Calculated properties

When SnRh2Ti2 (P4/mbm) is calculated with r2SCAN meta-GGA, the EFG V_zz (Ti) is 4.98 ×10²¹ V/m², the EFG asymmetry parameter η at the Ti site is 0.51, the magnitude of C_Q(Ti) is 29.8 MHz, the highest pure quadrupole resonance frequency of titanium is 6.20 MHz, the EFG V_zz (Rh) is -5.10 ×10²¹ V/m² and the EFG asymmetry parameter η at the Rh site is 0.66.